Computed values

When tetragonal Ni8Ir (space group I4/mmm, tetragonal) is calculated with r²SCAN, the largest atomic magnetic moment is 0.90 μB, the saturation magnetization is 0.85 T, the Fermi-level spin polarization magnitude is 69 % and the min(E_non-FM) − E_FM is 80 meV per magnetic atom. We ran r²SCAN on tetragonal K4Ta3O10 (space group I4/mmm, tetragonal) (remark: the magnetic order is undecided) and found that its largest atomic magnetic moment is 0.19 μB, its saturation magnetization is 0.05 T, its Fermi-level spin polarization magnitude is 85 % and its min(E_non-FM) − E_FM is 0.0 meV per magnetic atom. When Y2VO5 (space group C2/c) is calculated with r2SCAN+U (remark: the magnetic order is undecided), the largest atomic magnetic moment is 0.71 μB, the saturation magnetization is 0.10 T and the min(E_non-FM) − E_FM is 0.0 meV per magnetic atom. When monoclinic Cu2NiSiO5 (space group C2/c, monoclinic) is calculated with r2SCAN+U, the largest atomic magnetic moment is 1.69 μB, the saturation magnetization is 0.00 T and the min(E_non-FM) − E_FM is -38 meV per magnetic atom. We ran r²SCAN on orthorhombic NaGd4S5 (space group Immm, orthorhombic) and found that its largest atomic magnetic moment is 7.03 μB, its saturation magnetization is 0.00 T, its Fermi-level spin polarization magnitude is 0.00 % and its min(E_non-FM) − E_FM is -37 meV per magnetic atom. When V4O7F5 (space group P1) is calculated with r2SCAN+U, the largest atomic magnetic moment is 0.63 μB, the saturation magnetization is 0.00 T and the min(E_non-FM) − E_FM is -18 meV per magnetic atom. When monoclinic Fe3Co7 (space group C2/m, monoclinic) is calculated with r²SCAN, the largest atomic magnetic moment is 3.01 μB, the saturation magnetization is 2.28 T, the Fermi-level spin polarization magnitude is 62 % and the min(E_non-FM) − E_FM is 161 meV per magnetic atom. When Fe3Co7 (Im-3m) is measured, the saturation magnetisation is 1.933 T (298 K). When Al4V2O9 (space group P-3c1) is calculated with r2SCAN+U, the largest atomic magnetic moment is 1.53 μB, the saturation magnetization is 0.00 T and the min(E_non-FM) − E_FM is -2 meV per magnetic atom.